Task: estimate the PET-OMat-S (machine-learned potential) result for ZrHfN2 (space group Pmmn) (-0.75% uniaxial strain along [010]).
Answer: cell volume per atom 11.9 A^3/atom

Q: What does GLLB-SC give for Pd3P2S8 (palladium thiophosphate) (space group No. 164) (+1.5% [1-100] uniaxial strain)?
A: The CBM effective mass is 1.17 m0.

Task: estimate the MACE-MPA-0+D3(BJ) (machine-learned potential) result for InGaSSe (space group No. 187).
Answer: lowest Γ-point phonon frequency excluding acoustic modes (imaginary reported as negative) 20.82 cm^-1

Q: What does EAM (force field) give for Fe2Pt3Ni3 (space group No. 115) ((001) in-plane biaxial strain of -1%)?
A: The energy difference ΔE with respect to the unstrained lattice is 1.112 meV/atom and the mean in-plane stress (negative in compression) is -1.504 GPa.

Q: What does MACE-MPA-0 (machine-learned potential) give for CoPtNi2 (space group No. 10)?
A: The isotropic shear modulus μ (Hill approximation) is 104.6 GPa, the polycrystalline Young's modulus (Hill) is 270.9 GPa, the isotropic Poisson ratio (VRH) is 0.294, the aggregate compressional wave velocity VP is 5.370 km s⁻¹, the isotropic aggregate VS is 2.899 km s⁻¹ and the elastic-constant Debye temperature TD is 416.4 K.

Q: What does PBE+U give for CsRb3MnO4 (space group P-1)?
A: The lattice parameter a is 6.750 Å, the b is 7.131 Å and the length of lattice vector c is 9.837 Å.

Q: What does PBE give for La10Ge3Si3 (space group No. 189)?
A: The cell volume per atom is 30.2 A^3/atom.

Task: estimate the PBE result for Si2N2O (disilicon dinitride oxide) (space group No. 36) (+1.5% shear, axes [001] and [100]).
Answer: mean nearest-neighbor separation 1.677 Å, smallest first-neighbour distance of oxygen 1.639 Å and longest O–X distance (X = first-shell neighbor) 1.640 Å